ωB97M-V//r²SCAN+rVV10 predicts that AsH₃ adsorbed on a bare InP(110) slab (molecularly adsorbed at 0.68 per nm²) (remark: the same calculation in r2SCAN+rVV10 missed its lab check) has an adsorbate binding energy Eb (more negative = stronger binding) of -0.67 eV.
r²SCAN+rVV10 predicts that CoCp(CO)2 adsorbed on a free monolayer of WSe2 (molecularly adsorbed at 0.66 per nm²) (remark: not checked against measurements) has an adsorbate binding energy Eb (more negative = stronger binding) of -0.52 eV.
r²SCAN+rVV10 gives SiH₃ on clean monoclinic HfO₂(1̄11) (molecularly adsorbed at 0.76 per nm²) (remark: not checked against measurements) an adsorbate binding energy Eb (more negative = stronger binding) of -1.52 eV.
optB88-vdW//rev-vdW-DF2 gives CH3 adsorbed on Al-terminated θ-CuAl2(001) precovered with 2.2 dmap per nm² (1.83 nm² cell, dmap: 1-dimethylamino-2-propoxide) (remark: the same calculation in rev-vdW-DF2 missed its lab check on clean surfaces; the surface itself rearranges) an adsorption energy ΔE_ads (exothermic negative) of -2.25 eV.
HSE06-D3//r²SCAN+rVV10 gives Ta(NtBu)(NEt2)3 adsorbed on Ge(100)-(2×1), with one OH and one H on each dimer, and every OH on the same side of the row (molecularly adsorbed at 0.39 per nm²) (remark: not checked against measurements; at best metastable, as a reacted form is lower in r2SCAN+rVV10) an adsorbate binding energy Eb (more negative = stronger binding) of -1.15 eV.
RPBE//rev-vdW-DF2 gives N₂ on CO-precovered Rh(111) (9.9 CO/nm²) (surface cell area 1.01 nm²) (remark: the same calculation in rev-vdW-DF2 missed its lab check on clean surfaces) an adsorption energy ΔE_ads (exothermic negative) of 0.47 eV and an adsorption energy relative to that on the clean surface (positive = destabilized) of 0.68 eV.
RPBE//rev-vdW-DF2 predicts that Si3H8 adsorbed on Si-terminated NbSi2(10-12) precovered with 6.5 Br per nm² (1.53 nm² cell) (remark: the same calculation in rev-vdW-DF2 missed its lab check on clean surfaces; the surface itself rearranges; an adsorbed state may be short-lived) has an adsorption energy ΔE_ads (exothermic negative) of 0.30 eV.
r²SCAN+rVV10 gives octafluorocyclobutane adsorbed on bare β-Si3N4(0001) (molecularly adsorbed at 0.67 per nm²) (remark: not checked against measurements; the surface is metastable, as it has a lower form; at best metastable, as a reacted form is lower in r2SCAN+rVV10) an adsorbate binding energy Eb (more negative = stronger binding) of -0.66 eV.